DFT results

- La5Cu in P4/mmm: r²SCAN product of resistivity and electron mean free path along the least favourable axis 38.4 ×10⁻¹⁶ Ω m²
- triclinic C₂₆H₂₈CoN₂O₁₀ in P1̄: r2SCAN+rVV10 average Bader volume of N 12.3 Å3, average Bader volume of H 4.8 Å3, average Bader volume of Co 9.2 Å3, average Bader volume of C 9.3 Å3, average Bader volume of O 16.1 Å3
- Y2Pt2O7 in Fd-3m: r²SCAN me* 1.20 m0
- Ca5Cu3 in I4/mcm: r²SCAN reflectivity (450 nm) 58 %, reflectivity (550 nm) 68 %, reflectivity (633 nm) 72 %, reflectivity (650 nm) 73 %
- monoclinic C₁₀H₁₈F₆N₄Si in P2₁/c: r2SCAN+rVV10 me* (DOS) 7.3 m0, conduction band effective density of states Nc at 300 K 5e+20 per cm³, E_CB2 − E_CB1 0.00 eV, hole effective mass mp* 4.1 m0, density-of-states mass md* for holes 4.8 m0, effective density of states in the valence band at 300 K 2.6e+20 per cm³
- monoclinic RbCa₂NpBr₈ in P2/m: r2SCAN+U total magnetic moment per atom 0.33 Bohr magnetons per atom
- monoclinic Y₆CuTe₅ in C2/m: r2SCAN+rVV10 (remark: metallic, and in good metals electrons carry most of the heat) Pugh's ductility index (B/G) 1.62, longitudinal wave velocity 4.23 km/s, S-wave velocity VS 2.46 km/s, average speed of sound 2.73 km/s, Debye temp. 266 K, minimum lattice thermal conductivity 0.55 W/m·K
- Ba2Al7Ge in P-4m2: r²SCAN average net Bader charge per Ba atom 1.18 e, average net Bader charge per Al atom -0.14 e, average net Bader charge per Ge atom -1.40 e
- monoclinic RbNaPbSe₂ in C2/m: r2SCAN+rVV10 Vzz(Rb) -3.23 ×10²¹ V/m², (Vxx − Vyy)/Vzz at the Rb site 0.26, magnitude of the Rb quadrupole coupling constant 10.4 MHz, frequency of the uppermost Rb NQR line 5.27 MHz, Vzz(Na) 0.34 ×10²¹ V/m², (Vxx − Vyy)/Vzz at the Na site 0.86
- trigonal Cs₃TlMn₂Cl₈ in P3̄m1: r2SCAN+U+rVV10 me* (DOS) 7.5 m0, conduction band effective density of states Nc at 300 K 5.1e+20 per cm³, CB1–CB2 separation within the CBM spin channel 0.14 eV, hole effective mass mp* 8.1 m0, density-of-states mass md* for holes 7.7 m0, effective density of states in the valence band at 300 K 5.4e+20 per cm³
- tetragonal Rb₂AuI₅ in I4mm: HSE computed min. direct gap 0.92 eV, computed energy gap including spin-orbit interaction 0.73 eV, computed minimum vertical band gap in the presence of SOC 0.83 eV
- orthorhombic NpIrSn in Amm2: r²SCAN 6d-projected electron count per Np site in the occupied bands 2.5, occupied Np 6d band center relative to the Fermi level -2.92 eV, 5f-projected electron count per Np site in the occupied bands 4.1, occupied Np 5f band center relative to the Fermi level -0.81 eV, 5d-projected electron count per Ir site in the occupied bands 8.0, occupied Ir 5d band center relative to the Fermi level -2.78 eV
- tetragonal Ca₆As₃O₂ in I4/mmm: r²SCAN total magnetic moment per atom 0.00 Bohr magnetons per atom
- triclinic C₅H₅NICl in P1̄: r2SCAN+rVV10 shifted to the HSE06 gap direct optical absorption onset E_onset at 1 μm⁻¹ 3.03 eV, computed energy difference ΔE (absorption onset minus band gap) 0.10 eV, direct optical absorption onset E_onset at 10 μm⁻¹ 3.29 eV, direct optical absorption coefficient α at λ = 589 nm 0.00 per μm, limiting efficiency of a 0.5-micrometre-thick solar cell based on the direct absorption spectrum 4.4 %
- Sc12Mg3Zr in P4/mmm: r²SCAN G 31.2 GPa, Young's modulus 78.6 GPa, transverse contraction ratio 0.26, calculated density 2.99 g cm⁻³, hydrostatic bulk modulus 54.2 GPa, universal anisotropy index A^U 1.3
- monoclinic Nb₂OF₈ in P2/c: r2SCAN+rVV10 4d-projected electron count per Nb site in the occupied bands 2.2, centre of gravity of the occupied Nb 4d states with respect to the top of the valence band -3.22 eV, 2p-projected electron count per O site in the occupied bands 4.7, centre of gravity of the occupied O 2p states with respect to the top of the valence band -1.08 eV, 2p-projected electron count per F site in the occupied bands 5.4, centre of gravity of the occupied F 2p states with respect to the top of the valence band -1.99 eV
- AgHgSbSe2 in P21/m: r2SCAN+rVV10 pressure coefficient of the band gap dE_g/dP -85.9 meV/GPa, computed bandgap volume deformation potential αV 1.82 eV, hydrostatic bulk modulus 21.2 GPa
- monoclinic K₂Os₃VO₁₂ in Cm: r²SCAN first-neighbor distance r(V–O) 1.73 Å, first-neighbor distance r(Os–O) 1.80 Å, first-neighbor distance r(K–O) 2.71 Å
- tetragonal ThGeTe in I4/mmm: r2SCAN+rVV10 G 49.0 GPa, Young's modulus 123 GPa, transverse contraction ratio 0.25, calculated density 8.84 g cm⁻³, hydrostatic bulk modulus 82.4 GPa, universal anisotropy index A^U 0.30; vs observed: ThGeTe (tetragonal): density 8.97 g/cm³ (powder, X-ray density)
- L12-ordered CoPt₃: r²SCAN plasma energy 6.43 eV, root-mean-square Fermi velocity 5.41 ×10⁵ m/s, bulk resistivity × electron mean free path 7.16 ×10⁻¹⁶ Ω m², spin polarization P of the electric current 11 %
- Cu5Zn4Al in P4/mmm: r²SCAN wavelength of the dip in reflectivity 590 nm, reflectance at the local minimum of the reflection spectrum 45 %
- monoclinic In₈Bi₃ in C2/m: r2SCAN+rVV10 second-order elastic constant C44 6.0 GPa, second-order elastic constant C55 4.6 GPa, second-order elastic constant C66 13.6 GPa, second-order elastic constant C15 0.8 GPa, second-order elastic constant C25 0.1 GPa, second-order elastic constant C35 4.7 GPa
- VFe6Co in P4/mmm: r²SCAN plasma energy 4.55 eV, root-mean-square Fermi velocity 5.02 ×10⁵ m/s, bulk resistivity × electron mean free path 12.7 ×10⁻¹⁶ Ω m², minimum plasma frequency 4.40 eV, maximum plasma frequency 4.62 eV, ρ × λ (best axis) 12.2 ×10⁻¹⁶ Ω m²
- Ba5In2Bi6 in Pbam: r2SCAN+rVV10 occupied Bi 6s band center relative to the Fermi level -10.39 eV, 6p-projected electron count per Bi site in the occupied bands 4.2, occupied Bi 6p band center relative to the Fermi level -1.72 eV